First-principles data

* HfPtS2Se2 (Pm): r2SCAN+rVV10 calculated band gap 0.82 eV